PBE+D3(BJ) predicts that AuSbPF (space group P3m1) has a formation energy of -0.29 eV atom⁻¹.
r2SCAN predicts that ReWTa2Zr2 (space group C2/m, monoclinic) has a formation energy of -0.25 eV atom⁻¹.
PBE+D3(BJ) predicts that ZnGeN2 (space group P-6m2, hexagonal) has a formation energy of 0.69 eV atom⁻¹.
PBE+D3(BJ) predicts that GaIn2N2As (space group Imm2, orthorhombic) has a formation energy of -0.08 eV atom⁻¹.
Experiment gives Ag2GeS3 (Cmc21) a formation enthalpy of -198 kJ/mol (298 K, EMF). rSCAN predicts that Ag2GeS3 (space group Cmc2_1, orthorhombic) has a formation energy of -0.31 eV atom⁻¹.
PBE gives Co6Fe5TiSm (space group Imm2, orthorhombic) a formation energy of -0.11 eV atom⁻¹.
LDA gives Hf2W3N5 (space group P-6m2) (remark: doubtful: it includes the strain energy of another functional's geometry) a formation energy of -1.04 eV atom⁻¹.
PBE gives GaInNSb (space group Pmm2, orthorhombic) a formation energy of 0.12 eV atom⁻¹.
PBE gives Sn8AgPd (space group C222, orthorhombic) (remark: doubtful: it includes the strain energy of another functional's geometry) a formation energy of -0.08 eV atom⁻¹.
r2SCAN predicts that HfGa4GeSi2O14 (space group Cm, monoclinic) has a formation energy of -2.50 eV atom⁻¹.
PBE predicts that Nb2SrBaO6 (space group P4/mmm, tetragonal) has a formation energy of -2.84 eV atom⁻¹.
MACE-MPA-0 (machine-learned potential) predicts that CuGaInO4 (space group R3m, rhombohedral) has a formation energy of -1.48 eV atom⁻¹.
PBEsol gives Cu2PI (space group R-3m, rhombohedral) a formation energy of 0.06 eV atom⁻¹.
PET-OMat-S (machine-learned potential) predicts that ordered Ge0.875Si0.125 (space group P3m1, trigonal) has a formation energy of 0.01 eV atom⁻¹.
SevenNet-l3i5 (machine-learned potential) predicts that SnTi2PbSe6 (space group P4/mmm, tetragonal) has a formation energy of -0.60 eV atom⁻¹.
SevenNet-l3i5 (machine-learned potential) predicts that Ta2AgLiO6 (space group R3, rhombohedral) has a formation energy of -2.33 eV atom⁻¹.
r2SCAN predicts that SnCdLi (space group P6_3/mmc, hexagonal) (remark: doubtful: it includes the strain energy of another functional's geometry) has a formation energy of -0.17 eV atom⁻¹.
PET-OMAD-S (machine-learned potential) gives MoWTa2Si8 (space group Cmm2, orthorhombic) a formation energy of -0.50 eV atom⁻¹.
PW91 predicts that ordered PtGe0.5Si0.5 (space group Pmn2_1, orthorhombic) has a formation energy of -0.51 eV atom⁻¹.
PET-OMat-S (machine-learned potential) predicts that CoPdSi2 (space group P21) has a formation energy of -0.41 eV atom⁻¹.
PBE gives Ce2YScO6 (space group P3m1) (remark: doubtful: it includes the strain energy of another functional's geometry) a formation energy of -3.29 eV atom⁻¹.
PW91 predicts that HfTi2N3 (space group P-3m1) (remark: doubtful: it includes the strain energy of another functional's geometry) has a formation energy of -1.75 eV atom⁻¹.
PBEsol gives KVSe2 (space group R3m) a formation energy of -0.86 eV atom⁻¹.
r2SCAN gives Ag2Cu7Sn2Bi (space group P3m1) (remark: doubtful: it includes the strain energy of another functional's geometry) a formation energy of 0.17 eV atom⁻¹.